DFT results

1. CoSi2(111) (bare, Si-Co-Si termination), surface Co atom (bonded to 7 Si, and to Si of the adsorbate; 0.6 Å below the adsorbate-free surface's top heavy atom) beside intact adsorbed SiH2, adsorption density 0.91 nm⁻²: PBEsol ΔSCF on r²SCAN+rVV10 geometries (remark: its lab check passed, but had no case like this) ΔBE(Co 2p3/2) vs. the substrate peak -0.11 eV
2. bare (0001)-oriented cobalt surface, surface Co atom (bonded to 9 Co, and to Cl of the adsorbate; 0.1 Å above the adsorbate-free surface's top heavy atom; one of 7 alike) beside the adsorbed product of the step MoCl4* → MoCl3* + Cl* (earlier: MoCl5 dissociates at its bond to Cl), adsorption density 1.19 nm⁻²: PBEsol ΔSCF on r²SCAN+rVV10 geometries (remark: its lab check passed, but had no case like this; the product may have lower forms; about the mean of a spin-split line) ΔBE(Co 2p3/2) vs. the substrate peak -0.21 eV